formula, space group, system, theory, remark, result
palladium niobium selenide (PdNb₂Se₆), #12, -, rVV10, -, volume 22.9 Å³ per atom
potassium thorium bromide (K₂ThBr₆), #162, uniaxial strain ε = +2% along [112̄0], HSE06+D3(BJ), "doubtful: the k-points may have missed a band edge, or a crossing of bands", calculated band gap 5.56 eV
Ga₆N₅As, #157, -, GFN1-xTB (tight binding), -, volume 14.3 Å³ per atom
Rh3Pd3Zn3InGa2, Cmm2, at 8 GPa, HSE06 hybrid DFT, -, density of states within about 0.4 eV of the Fermi level 0.242 states/eV per atom